Calculated properties

Ni(cyclo[C(CHCH3)CHCHCHCH]) adsorbed on Ni-terminated δ-Ni2Si(100) (axes b < a < c) precovered with 15.3 Si per nm², periodic surface cell of 1.05 square nanometres | optB88-vdW//rev-vdW-DF2 (remark: the same calculation in rev-vdW-DF2 missed its lab check on clean surfaces) | formation energy (against Ni(s), CH4(g) and H2(g)) 5.65 eV
(0001) surface of α-Al2O3, hydroxylated with 15.3 bridging OH per nm², reaction O-Ta(NtBu)(NEt2)2* + H2O → O-Ta(NtBu)(NEt2)(OH)* + HNEt2 (co-reactant's ligand exchange; following O-H* + Ta(NtBu)(NEt2)3 → O-Ta(NtBu)(NEt2)2* + HNEt2; the grafted Ta is bonded to one O and two OH of the surface), computational cell spanning 1.37 nm^2 | r2SCAN+rVV10 | highest occupied level of the slab (before the step, relative to vacuum) -4.63 eV | lowest unoccupied level of the slab (before the step, relative to vacuum) -0.91 eV | change in the cell's outward dipole (at the transition state, from the surface before the step) 0.43 e Å
wurtzite AlN with Mg on 25% of the cation sites and Zr on 25% of the cation sites, with the dopants filling adjacent basal planes in turn, stress-free, Al24Mg12Zr12N48 cell, uniform polarization reversal through the layered hexagonal structure | DFT-LDA (remark: not checked against measurements) | switching barrier 35.3 meV per formula unit | energy of the reversed state relative to the start, with the dopants left in place 0.0 meV per formula unit | spontaneous polarization (half the charge switched along c) 117.9 μC/cm²
alpha-quartz SiO2 (space group No. 154), complex formed by Si-site Mg and Si-site Mg, charge -1, spin 1/2, about C1 symmetry, nucleus: Si with 4 O at 1.60 to 1.61 Å, 6.6 Å from the atom with the most spin | PBEsol on HSE06 geometries (remark: the isotropic part lacks core polarization) | isotropic ²⁹Si hyperfine coupling a -1.27 MHz | axial ²⁹Si hyperfine coupling b (A∥ = a + 2b) -0.14 MHz